Calculated properties

Calculations on AgCuAl2 (P3m1, trigonal) with EAM (force field) (remark: doubtful: it relaxed to a cell whose proportions differ from the given one's by over 8%; without LO-TO splitting) yield a top optical phonon of 278 cm-1.